{"compound": "RbTlH2Cl4", "space_group": "I422", "method": "r2SCAN+rVV10", "distance to the next valence band [eV]": 0.91}
{"compound": "thallium silver hafnium selenide TlAgHfSe3", "space_group": "P21/m", "method": "r2SCAN+rVV10", "energy above hull [meV/atom]": 0.0, "cohesive energy [eV/atom]": 4.33, "density [g/cm³]": 8.06, "formation energy with spin-orbit coupling [eV/atom]": -0.912}
{"compound": "Sr2AgIrO6", "space_group": "P-1", "method": "r2SCAN shifted to the HSE06 gap", "calculated onset above band gap [eV]": 0.19, "onset of direct absorption at 10 per μm [eV]": 1.63, "direct absorption at 589 nm [per μm]": 52, "efficiency of an ideal solar cell 0.5 μm thick by direct absorption [%]": 25.9}
{"compound": "PtAsP", "space_group": "P21/c", "method": "DFT-r2SCAN", "electrons per atom (filled shells, Pt 5d)": 8.6, "band centre from the Fermi level (filled shells, Pt 5d) [eV]": -4.93, "electrons per atom (filled shells, As 4s)": 1.7, "band centre from the Fermi level (filled shells, As 4s) [eV]": -11.70, "electrons per atom (filled shells, As 4p)": 3.4, "band centre from the Fermi level (filled shells, As 4p) [eV]": -4.27}
{"compound": "intermetallic TaW4", "space_group": "I4/m", "method": "DFT-r2SCAN", "interband ε2 (0.5 eV)": 31, "interband ε2 (0.75 eV)": 27, "interband ε2 (1 eV)": 34, "interband ε2 (1.25 eV)": 31, "interband ε2 (1.5 eV)": 28, "interband ε2 (2 eV)": 23}
{"compound": "C14H9CuN6S", "space_group": "P-1", "method": "r2SCAN+rVV10 shifted to the HSE06 gap", "refractive index at 589 nm (at 23° from c)": 1.74, "refractive index at 589 nm (at 45° from b)": 2.14, "refractive index at 589 nm (at 51° from a)": 2.46}
{"compound": "C18H18ClNO", "space_group": "P-1", "method": "r2SCAN+rVV10", "mean Bader basin volume (C) [Å³]": 10.2, "mean Bader basin volume (H) [Å³]": 6.2, "mean Bader basin volume (O) [Å³]": 16.3, "mean Bader basin volume (N) [Å³]": 13.7, "mean Bader basin volume (Cl) [Å³]": 30.2}
{"compound": "intermetallic Ca3Pd3Tl2Pb", "space_group": "Amm2", "method": "DFT-r2SCAN", "electrons per atom (filled shells, Pd 4d)": 9.5, "band centre from the Fermi level (filled shells, Pd 4d) [eV]": -2.88, "electrons per atom (filled shells, Tl 6s)": 1.6, "band centre from the Fermi level (filled shells, Tl 6s) [eV]": -6.68, "electrons per atom (filled shells, Tl 6p)": 2.4, "band centre from the Fermi level (filled shells, Tl 6p) [eV]": -2.13}